Simulation summary

Within r²SCAN, TiPt3Cu2 (space group Cmmm) is found to have a mean Bader charge on titanium atoms of 1.66 e, a mean Bader charge on platinum atoms of -0.73 e and a mean Bader charge on copper atoms of 0.27 e.
Within r2SCAN+rVV10, RaGaSnH (space group P3m1) is found to have a first-neighbor distance r(Ga–H) of 1.71 angstrom, a first-neighbor distance r(Ga–Sn) of 2.73 angstrom and a first-neighbor distance r(Ra–H) of 2.73 angstrom.
C22H38F6MnN8O4P (space group P-1, triclinic) was studied in HSE06, where its theoretical smallest valence-to-conduction band separation at the same k-point equals 3.13 eV.
Within r²SCAN, Ga2La3Si3 (space group Cmcm, orthorhombic) is found to have a mean Bader charge on lanthanum atoms of 1.35 e, a mean Bader charge on gallium atoms of -0.60 e and a mean Bader charge on silicon atoms of -0.95 e.
Pr2Ni12As7 (space group P-6) was studied in r²SCAN, where its density of states at the Fermi level equals 0.46 per eV per atom.
Within r²SCAN, the 193Ir Mössbauer spectrum of IrYP (space group I4_1md, tetragonal) is found to have an Ir Mössbauer shift δ (w.r.t. Ir metal) of 0.73 mm/s.
MgBiBaF7 (space group P2_1/c, monoclinic) was studied in r²SCAN, where its valence-band separation Ev1 − Ev2 equals 0.00 eV.
LaNiPtGa2 (space group P4/nmm) was studied in r²SCAN, where its plasma frequency equals 4.04 eV, its RMS Fermi velocity equals 4.53 ×10⁵ m/s, its ρ0 × λ equals 14.6 ×10⁻¹⁶ Ω m², its lowest plasma frequency ωp equals 2.54 eV, its maximum plasma frequency equals 4.62 eV and its electrical resistivity times electron mean free path (ρ·λ) for transport along the best axis equals 11.4 ×10⁻¹⁶ Ω m².
Within r2SCAN+rVV10, CsTiSbO4 (space group P21/m) is found to have a heat of formation of -2.4 eV per atom.
Within r²SCAN, La4MgAl2 (space group R-3m) is found to have an ε″ (interband, 0.5 eV) of 46, an ε″ (interband, 0.75 eV) of 43, an ε″ (interband, 1 eV) of 33, an ε″ (interband, 1.25 eV) of 28, an ε″ (interband, 1.5 eV) of 30 and an ε″ (interband, 2 eV) of 20.
Within r²SCAN, Al3Ga6Zn2 (space group R-3m, rhombohedral) is found to have an ε″ (interband, 0.5 eV) of 301, an ε″ (interband, 0.75 eV) of 143, an ε″ (interband, 1 eV) of 91, an ε″ (interband, 1.25 eV) of 59, an ε″ (interband, 1.5 eV) of 52 and an ε″ (interband, 2 eV) of 21.
Sn3Ga2La3 (space group Cmcm, orthorhombic) was studied in r²SCAN, where its bare conduction-electron plasma energy Ep equals 2.74 eV, its lowest bare plasma energy over all polarisations equals 2.63 eV, its lowest bulk plasmon energy equals 12.88 eV, its solar absorptance αs (opaque) equals 46 %, its T_vis of a 10 nm film equals 21 % and its hyperbolic spectral bandwidth Δ(ħω) equals 0.00 eV.
InPtNd (space group P-62m, hexagonal) was studied in r²SCAN, where its ε′(633 nm) equals 3.4 and its Im(ε) at 633 nm equals 20.
Ti5Pt6Zn (space group Immm) was studied in r²SCAN, where its avg. Bader vol. (Ti) equals 9.6 Å^3, its avg. Bader vol. (Pt) equals 20.4 Å^3 and its avg. Bader vol. (Zn) equals 11.5 Å^3.
Within r²SCAN, Ta2Sn (space group I4/mmm) is found to have an optical reflectivity R at 450 nm of 50 %, an optical reflectivity R at 550 nm of 51 %, an optical reflectivity R at 633 nm of 53 % and an optical reflectivity R at 650 nm of 53 %.
ReCoSr2O6 (space group P2_1/c, monoclinic) was studied in r2SCAN+U, where its effective valence band density of states (300 K) equals 1.6e+20 per cm³, its energy separation to the next valence band of the same spin equals 0.00 eV and its E_VBM − E_VBM(opposite spin) equals 1.73 eV.